{"formula": "4H-SiC", "sg": "P6_3mc", "case": "erbium-for-carbon substitution, 4H polytype, quasi-cubic (k) C site, charge +2, 1 unpaired electron, Er relaxed off the site, no free-carrier scattering, 1e20 defects/cm³", "xc": "r2SCAN + T-matrix and Boltzmann transport", "remark": "this method missed its lab check on dopants that give free carriers; leaves out scattering by the defect's spin or reorientation", "average phonon-defect scattering rate at 2 THz due to the mass difference only [ns⁻¹]": 3.3, "average phonon-defect scattering rate at 3 THz due to the mass difference only [ns⁻¹]": 36, "average phonon-defect scattering rate at 4 THz due to the mass difference only [ns⁻¹]": 480, "average phonon-defect scattering rate at 6 THz due to the mass difference only [ns⁻¹]": 170, "average phonon-defect scattering rate at 8 THz due to the mass difference only [ns⁻¹]": 66, "average phonon-defect scattering rate at 12 THz due to the mass difference only [ns⁻¹]": 79}